Calculations on the N_O-Ge_Al complex in α-Al2O3 [R-3c] (charge +1, spin 1/2, about C1 symmetry, nucleus: Al with 5 O at 1.86 to 1.98 Å and 1 N at 1.92 Å, 1.92 Å from the atom with the most spin) with DD-PBE0 on HSE06 geometries yield a ²⁷Al quadrupolar coupling constant of -3.92 MHz and a Voronoi spin population of the atom of -0.001 electrons.

With PBEsol on HSE06 geometries, we obtain for the B_Al-B_Al complex in wurtzite AlN [P6_3mc] (charge -1, spin 1/2, about C1 symmetry, nucleus: Al with 4 N at 1.90 to 1.96 Å, 3.06 Å from the atom with the most spin) (remark: this charge is never the stable one) a ²⁷Al quadrupolar coupling constant of 3.97 MHz and a Voronoi spin population of the atom of 0.018 electrons.